coincidence interface of tetragonal MoSi2(110) with TiN(001), matched at 6:12 surface cells, rotated by 1.7°, TiN strained by 2.7% and -3.8% by RPBE (remark: not checked against measurements; an idealized interface; the partner is strained, as a thick film wouldn't be) => work of cleaving inside the MoSi$_{2}$, leaving its interfacial layer attached 2.81 J/m²
the coincidence interface of tetragonal MoSi2(110) with N-terminated WC-type TaN(0001), matched at 4:9 surface cells, rotated by 0.1°, TaN strained by 2.8% and 2.5% by DFT (r2SCAN) (remark: not checked against measurements; an idealized interface) => work of cleaving inside the MoSi$_{2}$, leaving its interfacial layer attached 4.00 J/m²